## Zr3Ge2 [P4/mbm], (100) surface
r²SCAN results
surface energy: 1.92 J m-2

## Co8Ge [I4/mmm, #139]
PBEsol results
magnetization M: 1.24 μB per atom

## Ca5Mo2N7 [P-1]
TASK results
theoretical offset of the lowest direct gap above the band gap from the TASK meta-GGA: 0.01 eV

## Sr2Cu2ZnO2S2 [I4/mmm, #139], (105) surface
r²SCAN+rVV10 results
surface energy: 0.93 J m-2

## Ti4GaC3 MAX phase, (10-10) surface
r²SCAN results
electron work function: 3.90 eV

## ScRhH3 [Cmcm, #63]
phonons alone in r²SCAN, at 300 K results
electronic mean free path ℓ at T = 300 K calculated with r²SCAN: 28.3 nm

## Fe7Co [R-3m, #166], (11-26) surface
r²SCAN results
surface energy: 2.70 J m-2

## AgZnGaSe3 [Cm, #8]
r²SCAN+rVV10 results
ρ: 5.58 g cm⁻³
ΔE vs. competing phases: 21 meV per atom
crystal binding energy relative to isolated atoms: 3.26 eV per atom